First-principles data

formula  space group  system  theory  result
HfTaN2  Amm2  neutral missing N atom (VN) (site 1 of 2), simulation box of 36 atoms  r2SCAN  N(E) within ~0.4 eV of EF 0.316 states/eV per atom
argutite (germanium dioxide)  -  (100) face, thickness t = 20.1 Å  PBE  ionisation energy 8.2 eV
MoB2 (molybdenum diboride)  P63/mmc  neutral missing B atom (VB) (site 2 of 3), simulation box of 48 atoms  rev-vdW-DF2  N(E) within ~0.4 eV of EF 0.298 states/eV per atom
ordered HgAl1.5In0.5Se4  C2  -  PBE+D3  me* 0.15 m_0
ordered Ge0.25Si0.75O2  Cmmm  -  PBE  cell length a 6.035 Å; lattice constant b 6.083 Å; lattice constant c 5.486 Å
Fe2PBr  P4mm  sheet, 4 layers  rev-vdW-DF2  N(E) within ~0.2 eV of EF 0.698 states/eV per atom; spin polarisation in the vicinity of the Fermi level -21.57 %; largest local magnetic moment (spin contribution) 2.268 μB
(001) wolframite-type nickel tungstate surface  -  thickness t = 7.4 Å  PET-OMat-S (machine-learned potential)  surface formation energy 1.4 J m-2
Ga2TeSe  -  sheet  PBEsol  calculated band gap 1.3 eV
ordered Hf0.5Zr0.5SiO4  I-4m2  Nb dopant on a Hf site (NbHf), on 1 of 4 sublattice sites  PBE  M_tot per cell 1 μB
NbHf2VO8  C222  -  MACE-MPA-0 (machine-learned potential)  modulus of rigidity (Hill average) 38.48 GPa; modulus of elasticity (Hill average) 106.2 GPa; Γ-point frequency of the computational cell's topmost phonon branch 724.8 cm-1; Poisson's ratio from the Hill-averaged bulk and shear moduli 0.380; polycrystalline longitudinal sound velocity 5.583 km s⁻¹; transverse sound velocity vt of the polycrystalline aggregate 2.457 km s⁻¹
AgCuS  Cmcm  (010) surface, 13.4 Å film  PBEsol  CBM depth below vacuum 4.6 eV
IrPdGe  P4/nmm  Ni dopant on a Pd site (NiPd), on 1 of 8 sublattice sites  PBEsol  N(E) within ~0.4 eV of EF 0.705 states/eV per atom